Computed values

Task: estimate the r2SCAN+U result for monoclinic MnGaIrO₆ (manganese gallium iridium oxide) in C2/c.
Answer: electron mass (along b) 0.70 m_e, electron mass (at 7° from [10−1]) 1.1 m_e and electron mass (at 23° from the normal to the bc plane) 1.9 m_e

Measurements on V2O5 (Pmmn) find a bulk modulus of 50 GPa.
Task: estimate the r²SCAN result for orthorhombic V₂O₅ (vanadium oxide) in Pbam.
Answer: gap slope with pressure 14.5 meV/GPa, calculated gap slope with log volume -0.39 eV and hydrostatic bulk modulus 26.8 GPa

Task: estimate the r²SCAN result for trigonal Hf₄In₂CN in P-3m1.
Answer: electrons per atom (filled shells, C 2p) 3.3, band centre from the Fermi level (filled shells, C 2p) -3.75 eV, electrons per atom (filled shells, N 2p) 4.0 and band centre from the Fermi level (filled shells, N 2p) -6.00 eV

Q: What does r2SCAN+U give for monoclinic Mn₃Si₃O₁₀ in C2/c?
A: The Curie Weiss temperature is 2.9 K.